Simulation summary

We ran r2SCAN on Tm<sub>5</sub>Ru<sub>2</sub> (space group C2/c, No. 15) and found that its formation energy per atom is -0.44 eV/atom.

When LaYBi (space group Cmcm) is calculated with r2SCAN+rVV10, the formation energy per atom is -0.78 eV/atom.

We ran r2SCAN on K<sub>3</sub>BeF<sub>5</sub> (space group I4/mcm, No. 140) and found that its formation energy per atom is -3.24 eV/atom.

We ran r2SCAN on VNi<sub>14</sub>Cu (space group P4/mmm, No. 123) and found that its formation energy per atom is -0.02 eV/atom.

We ran r2SCAN on Sr<sub>2</sub>BiGaO<sub>5</sub> (space group Cmc2<sub>1</sub>, No. 36) and found that its formation energy per atom is -2.26 eV/atom.

When Ca<sub>4</sub>H<sub>6</sub>O (space group P4<sub>2</sub>/nmc, No. 137) is calculated with r2SCAN, the formation energy per atom is -1.10 eV/atom.

We ran r2SCAN+rVV10 on Tl4SBrF (space group P21/m) and found that its formation energy per atom is -0.95 eV/atom.

We ran r2SCAN+rVV10 on BaAgTeCl (space group P4/nmm, No. 129) and found that its formation energy per atom is -1.71 eV/atom.